{"formula": "GaSnSe", "sg": "R-3m", "xc": "r²SCAN+rVV10", "density of states at the Fermi level [per eV per atom]": 0.20}
{"formula": "CsPb2TiCl8", "sg": "P-1", "xc": "r²SCAN+U+rVV10", "theoretical Eg^dir [eV]": 1.79, "theoretical energy gap including spin-orbit interaction [eV]": 1.65}